Simulation summary

wurtzite ZnO (P63mc), Mg on Zn's site next to Na on Zn's site, charge -1, atom: Na with 4 O at 2.18 to 2.19 Å, part of the defect / HSE06 ΔSCF on r2SCAN geometries (remark: such values missed their lab check, which had only other elements) / Na 1s BE shift referenced to the sodium-on-zinc defect with charge -1: 0.01 eV